Within HSE06 on r2SCAN+rVV10 geometries, wurtzite GaN doped with 50% Sc on the cation sites ((0001) film at +3% biaxial strain, one quasi-random Ga24Sc24N48 cell, lowest unconstrained path found for polarization reversal in 48 formula units) is found to have a calculated energy band gap (at the transition state) of 2.69 eV. Within PBE0-D3(BJ)//ωB97X-D3(BJ), the gas-phase dissociation Si(CH2tBu)F3 → SiF3 + CH2tBu (remark: not checked against measurements) is found to have a 0 K bond dissociation energy of 4.07 eV. the gas-phase dissociative ionization e⁻ + IrO2Br → IrOBr + O⁺ + 2 e⁻ was studied in r2SCAN-D4//ωB97X-D3(BJ) (remark: not checked against measurements), where its thermochemical reaction threshold ΔE(0 K) equals 19.03 eV. Within CCSD(T)//ωB97X-D3(BJ), e + WHCl4 → Cl + WHCl3+ + 2e (dissociative ionization, gas phase) (remark: not checked against measurements) is found to have a thermochemical reaction threshold ΔE(0 K) of 11.08 eV.